First-principles data

With DD-PBE0 on HSE06 geometries, we obtain for Fe on Ga's site in β-Ga2O3 [C2/m] (charge 0, spin 5/2, on the Ga site with 6 O at a mean 2.00 Å, about Cs symmetry, nucleus: Ga with 4 O at 1.83 to 1.86 Å, 3.3 Å from the atom with the most spin, mean of 2 alike) a ⁶⁹Ga quadrupolar coupling constant CQ of 14.3 MHz and an atomic spin population (Voronoi partitioning) of 0.005 electrons.

Calculations on a defect pair of an In vacancy defect and Al at the Zn position in monoclinic IGZO [P2/m, No. 10] (Ga and Zn ordered in rows, charge -1, spin 1/2, on the In site with 6 O at a mean 2.19 Å, about Cs symmetry, nucleus: Ga with 5 O at 1.85 to 2.16 Å, 4.63 Å from the atom with the most spin, mean of 2 alike) with r²SCAN on HSE06 geometries yield a ⁶⁹Ga quadrupolar coupling constant CQ of -15.9 MHz and an atomic spin population (Voronoi partitioning) of 0.000 electrons.

Calculations on B on Ga's site next to a vacancy of Ga in wurtzite GaN [P63mc] (charge 0, spin 3/2, about C1 symmetry, nucleus: Ga with 4 N at 1.93 to 1.99 Å, 1.99 Å from the atom with the most spin) with DD-PBE0 on HSE06 geometries yield a ⁶⁹Ga quadrupolar coupling constant CQ of 16.0 MHz and an atomic spin population (Voronoi partitioning) of -0.007 electrons.

With r²SCAN on HSE06 geometries, we obtain for Ga at the Al position in alpha-aluminium oxide [R-3c, No. 167] (charge -1, spin 1/2, about C3 symmetry, nucleus: Ga with 6 O at 2.00 to 2.26 Å, part of the defect and with the most spin) (remark: this charge is never the stable one) a ⁶⁹Ga quadrupolar coupling constant CQ of 19.7 MHz and an atomic spin population (Voronoi partitioning) of 0.434 electrons.

Calculations on Ga on In's site in bixbyite In2O3 [Ia-3] (charge +1, spin 1/2, on the In site with 6 O at a mean 2.18 Å, about C1 symmetry, nucleus: Ga with 6 O at 1.97 to 2.13 Å, part of the defect, 2.13 Å from the atom with the most spin) with DD-PBE0 on HSE06 geometries yield a ⁶⁹Ga quadrupolar coupling constant CQ of 13.9 MHz and an atomic spin population (Voronoi partitioning) of -0.007 electrons.